| crystal | symmetry | method | in-plane (ab) electron effective mass [mₑ] | m_e*[001] [mₑ] |
|---|---|---|---|---|
| rhombohedral ZnTiSn(PO4)3 | R3c | r²SCAN+U | 0.46 | 0.50 |